rev-vdW-DF2 predicts that Pt3TeSe3S2 (space group Cm, monoclinic) has an average volume per atom of 21.1 Å3/atom.
AM05 gives ZrSiO4 (space group I41/amd, tetragonal) a calculated largest spacing between adjacent energy levels near the Fermi level of 4.680 eV and a calculated E_gap (HOMO-LUMO) of 4.680 eV. Measurements on it find a band gap of 6.5 eV (body-centred tetragonal, approximate experimental value).
HSE gives substitutional lutetium on the strontium site in CuSrAs (space group I41md, tetragonal) (1/10 substitution) a calculated largest spacing between adjacent energy levels near the Fermi level of 0.406 eV and a calculated E_gap (HOMO-LUMO) of 0.000 eV.
rev-vdW-DF2 predicts that the Ga2In2N3As(11-20) surface (space group R3m, rhombohedral) (7.1 Å slab) (remark: doubtful: it includes the strain energy of another functional's geometry) has a specific surface energy of 0.88 J m⁻².
DFT-LDA predicts that a neutral lithium interstitial defect in CuK3C4N4 (space group R3c, rhombohedral) (24-atom host supercell) has a M_tot per cell of 0.999 Bohr magnetons and a maximum local spin moment of 0.042 Bohr magnetons.
HSE gives the AgScSe2(001) surface (space group P212121, orthorhombic) (13.1 Å slab) a calculated energy gap of 1.73 eV.
r²SCAN gives a neutral Hf vacancy in FeB-type HfSi (space group Pnma) (32-atom cell, Si-rich) a formation energy of 1.95 eV.
TASK gives the CaBa2S3(100) surface (space group Immm, orthorhombic) (8.6 Å slab) an electron affinity of 0.33 eV.
GGA-PBEsol predicts that the Ga2CuPd3(110) surface (space group P4/mmm, tetragonal) (4.4 Å slab) has a calculated energy gap of 0.00 eV.
r²SCAN predicts that the Ga5Co2Hf(100) surface (space group I4/mmm, tetragonal) (7.8 Å slab) has an electronic DOS in a window of about ±0.2 eV centered on the Fermi energy of 0.427 states/eV per atom, a spin polarization near EF of -7.43 % and a maximum local spin moment of 1.569 Bohr magnetons.
PBEsol+D3(BJ) gives SnInAu (space group F-43m, cubic) an electronic DOS in a window of about ±0.2 eV centered on the Fermi energy of 0.356 states/eV per atom and a Fermi velocity averaged over the Fermi surface of 10.61 10⁵ m/s.
HSE predicts that substitutional rhodium on the cobalt site in Co2CaSiP (space group I4mm, tetragonal) (1/10 substitution) (remark: doubtful: it includes the strain energy of another functional's geometry) has a ΔE_sub of -1.34 eV.